formula	space group	theory	remark	formation energy [eV/atom]
HfTiSSe3	C2/m	rev-vdW-DF2	doubtful: it includes the strain energy of another functional's geometry	-1.36
lanthanum vanadium oxide LaVO$_4$	No. 125	DFT (r2SCAN)	-	-3.22
tungsten tin sulfide WSnS$_4$	No. 59	DFT (LDA)	doubtful: it relaxed to a cell whose proportions differ from the given one's by over 8%	-0.51
YSc$_2$Al intermetallic	No. 99	DFT (PBEsol)	-	-0.20
Hf4 S3 Se7 Sn1	No. 156	PET-OMat-S+D3(BJ) (machine-learned potential)	-	-1.23
SrCaPt$_2$Al$_6$ intermetallic	No. 38	DFT (PBEsol)	-	-0.66
rubidium cobalt bismuth chloride RbCoBiCl$_6$	No. 149	DFT (LDA)	doubtful: it includes the strain energy of another functional's geometry	-1.22
Cu1 Se1 Te1	No. 198	hybrid DFT (HSE06)	doubtful: it includes the strain energy of another functional's geometry	-0.04
Sc2TeS	P63/mmc	r²SCAN+SOC	doubtful: it includes the strain energy of another functional's geometry	-1.78
Ga2 In3 Se2 Te3	No. 139	DFT (PBEsol)	-	-0.30
molybdenum tungsten silicide Mo$_4$W$_2$Si$_3$	No. 5	AM05	-	0.38
YSc2Al2N5	C2/m	DFT (LDA)	doubtful: it includes the strain energy of another functional's geometry	-2.06
Ca1 Cl1 O1	No. 12	MACE-MPA-0+D3(BJ) (machine-learned potential)	-	-2.47
MgCd2HgTe4	P3m1	MACE-MPA-0+D3(BJ) (machine-learned potential)	-	-0.40
MgZn5SSe5	Pm	DFT (r2SCAN)	-	-0.96
Ti7VCN7	R3m	DFT (PBEsol)	-	-1.71